r²SCAN predicts that monoclinic NbRh (space group P2/m) has a density of states within about 0.2 eV of the Fermi energy of 0.962 states/eV per atom.